| Compound | Symmetry | Case | measured | Method | Remark | Surface energy [J/m²] |
|---|---|---|---|---|---|---|
| trigonal Hf₂VN₃ | P3̄m1 | (101̄0) slab, 8.1 Å slab | - | SevenNet-l3i5 (machine-learned potential) | - | 2.04 |
| NiAu2Sn4 | C2/m | (001) surface, 5.8 Å film | - | r2SCAN+rVV10 | - | 0.97 |
| hexagonal CsZnAs | P6̄m2 | (112̄0) slab, 4.2 Å slab | - | PET-OMat-S (machine-learned potential) | - | 0.21 |
| monoclinic La₂Ag₂O₅ | C2/m | (100) slab, 6.1 Å slab | - | AM05 | - | 0.62 |
| Rh3Ni4 | I4/mmm | (101) surface, 7.8 Å film | - | r2SCAN | - | 2.33 |
| A-type Y₂O₃ | P3̄m1 | (101̄1) slab, 11.1 Å slab | Y2O3 (cubic, Ia-3): mean surface energy = 1.66 J/m² (surface enthalpy) | HSE06 | - | 1.92 |
| Hf4NbC2N3 | I4mm | (110) surface, 9.0 Å film | - | PBEsol | - | 1.70 |
| orthorhombic SrPtAuAl₅ | Imm2 | (100) slab, 10.3 Å slab | - | MS0 | doubtful: it includes the strain energy of another functional's geometry | 1.26 |
| tetragonal PtPd₄ | I4/m | (110) slab, 8.7 Å slab | - | HSE12s | doubtful: it includes the strain energy of another functional's geometry | 1.50 |
| trigonal RaPbTeO₆ | P312 | (112̄0) slab, 5.5 Å slab | - | PBEsol | - | 0.78 |
| trigonal ordered In₀.₂₅Al₀.₇₅As | P3m1 | (112̄0) slab, 8.2 Å slab | - | PET-OMat-S (machine-learned potential) | - | 0.52 |
| SrNi2Si2 | I4/mmm | (101) surface, 11.2 Å film | - | HSE06 | doubtful: it includes the strain energy of another functional's geometry | 1.13 |
| tetragonal Ti₃FeRh₂ | P4/mmm | (110) slab, 6.2 Å slab | - | rMS-RPBEl | doubtful: it includes the strain energy of another functional's geometry | 2.21 |
| hexagonal Zr₃In | P6₃/mmc | (101̄0) slab, 10.8 Å slab | - | LDA | doubtful: it includes the strain energy of another functional's geometry | 1.90 |
| orthorhombic ordered AgTe₀.₅S₀.₅ | Cmc2₁ | (100) slab, 8.9 Å slab | - | r2SCAN+rVV10 | doubtful: it includes the strain energy of another functional's geometry | 0.39 |
| tetragonal GeSiC | I4₁md | (100) slab, 10.0 Å slab | - | HSE06 | doubtful: it includes the strain energy of another functional's geometry | 1.29 |
| CoPt5 | Cmmm | (100) surface, 7.7 Å film | - | MACE-MPA-0 (machine-learned potential) | - | 2.07 |
| monoclinic In₃AlN₃P | Cm | (010) slab, 10.7 Å slab | - | LDA | doubtful: it includes the strain energy of another functional's geometry | 1.32 |
| monoclinic Rh₃Sn₄ | C2/m | (100) slab, 12.5 Å slab | - | r2SCAN | - | 1.54 |
| tetragonal Sr₂Ca₂SbBiO | I4mm | (100) slab, 9.5 Å slab | - | r2SCAN | - | 0.92 |
| monoclinic ordered AgTe₁.₅S₀.₅ | Cc | (010) slab, 18.1 Å slab | - | PBEsol | - | 0.36 |
| Cu2HfSe2Te | C2/m | (110) surface, 3.8 Å film | - | PBEsol | - | 0.44 |
| MgSeO4 | I-4 | (100) surface, 8.1 Å film | - | PBEsol | - | 0.29 |
| tetragonal Hf₄CoAg | P4/mmm | (110) slab, 4.5 Å slab | - | r2SCAN | doubtful: it includes the strain energy of another functional's geometry | 1.95 |
| tetragonal Y₅NiSe₄ | I4/m | (100) slab, 8.9 Å slab | - | HSE06 | doubtful: it includes the strain energy of another functional's geometry | 1.01 |
| tetragonal Mn₃Co₇ | P4/mmm | (101) slab, 4.8 Å slab | - | PET-OMat-S (machine-learned potential) | not the ground state | 2.62 |
| monoclinic Ge₅S₂Se₂Te | Cm | (010) slab, 5.9 Å slab | - | SG4 | doubtful: it includes the strain energy of another functional's geometry | 0.40 |
| hexagonal MnAl₆Si₂ | P6̄2m | (101̄0) slab, 5.9 Å slab | - | PBEsol | - | 1.11 |
| orthorhombic La₂RuFeSi₄ | Amm2 | (010) slab, 4.2 Å slab | - | r2SCAN | - | 1.68 |
| TiTe4 | P4/mcc | (110) surface, 9.1 Å film | - | r2SCAN | - | 0.09 |
| Cs2BaI4 | C2/m | (100) surface, 13.4 Å film | - | PBEsol | - | 0.08 |
| tetragonal SrScAs | I4/mmm | (100) slab, 4.4 Å slab | - | MACE-MPA-0 (machine-learned potential) | - | 0.65 |